First-principles data

monoclinic NbWS<sub>2</sub>Se<sub>2</sub> in Pm, No. 6 by r²SCAN → density of states within about 0.4 eV of the Fermi level 0.405 states/eV per atom
Bi<sub>2</sub>S<sub>3</sub>, ultrathin sheet, 2L, parallel, top-layer S over bottom-layer Bi by PBE+D3(BJ) → ionization potential 6.1 eV
Ta<sub>2</sub>SiS<sub>2</sub>, ultrathin sheet, bilayer, 180° twist, S on top of S by LDA (VWN) → density of states within about 0.2 eV of the Fermi level 0.363 states/eV per atom
Bi2Se2Te, sheet, two layers, turned 180°, Se over Se by r2SCAN+D3(BJ) → lattice constant a 4.215 Å, mean distance to the nearest neighbour 2.938 Å, height between the outermost atoms 18.29 Å, spacing of the two layers' centres 11.01 Å
Zn2AsBr, 2D sheet, parallel bilayer, Br-on-As stacking by PBE+D3 (remark: doubtful) → electron affinity 4.0 eV
rhombohedral ordered K<sub>0.5</sub>Na<sub>0.5</sub>Ta<sub>0.5</sub>Nb<sub>0.5</sub>O<sub>3</sub> in R3, No. 146, SL with (m, n) = (2, 2) by BLYP (remark: doubtful) → formation energy -2.8 eV/atom
Cr2S2Se, sheet, two layers, parallel, S over S by DFT-LDA → density of states within about 0.2 eV of the Fermi level 0.767 states/eV per atom, spin polarisation near the Fermi level 22.75 %, largest spin moment on one atom 1.911 μB
chalcopyrite AgInSe<sub>2</sub> in I-42d, No. 122 by r²SCAN → lattice constant a 6.148 Å, lattice constant c 11.88 Å, density 5.630 g/cm³, mean distance to the nearest neighbour 2.621 Å, mean distance from Ag to its 4 nearest neighbours 2.656 Å [experiment: a = 6.102, c = 11.69 Å (chalcopyrite, 298 K), density = 5.81 g/cm³ (chalcopyrite, X-ray)]
monoclinic Cd<sub>4</sub>Zn<sub>2</sub>Se<sub>3</sub>S<sub>3</sub> in Pc, No. 7, SL with (m, n) = (2, 2) by revPBE+D3(BJ) (remark: doubtful: it includes the strain energy of another functional's geometry) → formation energy -0.6 eV/atom
BiSbSe2Te, sheet, two layers, turned 180°, Se over Sb by PET-MAD-S 1.6+D3(BJ) (machine-learned potential) → binding energy of the two layers 0.336 J/m²
GaSe, ultrathin sheet, two monolayers stacked with a 180° twist, selenium above gallium by r2SCAN+D3(BJ) → ionization potential 5.8 eV
monoclinic HfZr<sub>2</sub>MoC<sub>2</sub>N<sub>2</sub> in Pm, No. 6, SL with (m, n) = (2, 2) by r²SCAN → volume 12 Å³/atom
tetragonal CoRh in P4/mmm, No. 123, SL with (m, n) = (1, 1) by GGA-PBEsol → magnetic moment 1.2 μB/atom
tetragonal ordered Hf<sub>0.5</sub>Zr<sub>0.5</sub>Si<sub>0.5</sub>Ge<sub>0.5</sub>O<sub>4</sub> in I-4, No. 82, SL with (m, n) = (1, 1) by GGA-PBEsol → density 6.896 g/cm³, mean distance to the nearest neighbour 1.788 Å, lattice constant a 4.792 Å, lattice constant c 10.46 Å, mean distance from Zr to its 8 nearest neighbours 2.201 Å, mean distance from Hf to its 8 nearest neighbours 2.176 Å
monoclinic ordered RhSi<sub>0.5</sub>Ge<sub>0.5</sub> in P2<sub>1</sub>/c, No. 14, SL with (m, n) = (2, 2) by r²SCAN → density of states within about 0.4 eV of the Fermi level 0.388 states/eV per atom
monoclinic AlGaNP in Pm, No. 6, SL with (m, n) = (1, 1) by PET-MAD-S 1.6 (machine-learned potential) → volume 15 Å³/atom
tetragonal AlFeCo<sub>2</sub> in P4/mmm, No. 123 by GGA-PBEsol → lattice constant a 3.942 Å, lattice constant c 2.860 Å, density 7.498 g/cm³, mean distance to the nearest neighbour 2.435 Å, mean distance from Al to its 8 nearest neighbours 2.435 Å
SnSb2Se2Te2, sheet, two layers, parallel, Te over Te by HSE06@PBE (remark: doubtful: the gap is so narrow that the bands may be crossed or inverted) → calculated band gap 0.1 eV
monoclinic MgZnPI in Pm, No. 6, SL with (m, n) = (1, 1) by WC (remark: doubtful: it includes the strain energy of another functional's geometry) → formation energy -0.5 eV/atom
triclinic HfSnCl<sub>8</sub> in P-1, No. 2, SL with (m, n) = (2, 2) by r2SCAN+D3(BJ) → density 3.605 g/cm³, mean distance to the nearest neighbour 2.380 Å, lattice constant a 6.302 Å, lattice constant b 7.268 Å, lattice constant c 11.91 Å, mean distance from Sn to its 6 nearest neighbours 2.474 Å
Sb<sub>2</sub>Se<sub>3</sub>, ultrathin sheet, 2L, parallel, top-layer Se over bottom-layer Sb by PBE0@PBE → calculated band gap 1.0 eV
Cd2AsI, sheet, two layers, turned 180°, I over As by revPBE+D3(BJ)+SOC (remark: doubtful) → ionization potential 3.9 eV
tetragonal SrEuSi<sub>4</sub> in I-4m2, No. 119 by SevenNet-l3i5 (machine-learned potential) → formation energy -0.4 eV/atom
orthorhombic ZrSnSe<sub>2</sub>S<sub>2</sub> in Cmm2, No. 35, SL with (m, n) = (4, 4) by GGA-PBEsol → mean distance from Se to its 3 nearest neighbours 2.656 Å
Sc<sub>2</sub>SeTe<sub>2</sub>, ultrathin sheet, 2L, parallel, top-layer Te over bottom-layer Sc by PBE+D3(BJ) (remark: doubtful) → electron affinity 4.9 eV
monoclinic CoPtAl<sub>2</sub> in P2<sub>1</sub>, No. 4 by DFT-LDA → magnetic moment 0.0 μB/atom
SnS<sub>2</sub>, ultrathin sheet, bilayer, 180° twist, S on top of S by revPBE+D3 → binding energy of the two layers 0.198 J/m²
orthorhombic TiMo<sub>2</sub>RuCN in Pmm2, No. 25, SL with (m, n) = (2, 2) by PET-OMAD-S (machine-learned potential) → volume 12 Å³/atom
monoclinic ordered SnPbSSe<sub>0.5</sub>Te<sub>0.5</sub> in Pm, No. 6, SL with (m, n) = (4, 4) by PET-OMat-S (machine-learned potential) → formation energy -0.4 eV/atom
cubic RuCoZnSi in F-43m, No. 216 by GGA-PBE → density of states within about 0.4 eV of the Fermi level 0.440 states/eV per atom
SnSSe, sheet, two layers, turned 180°, S over Se by optB86b-vdW → binding energy of the two layers 0.203 J/m²
tetragonal ordered TiPtSi<sub>0.5</sub>Ge<sub>0.5</sub> in P-4m2, No. 115, SL with (m, n) = (2, 2) by GGA-PBE → calculated band gap 0.9 eV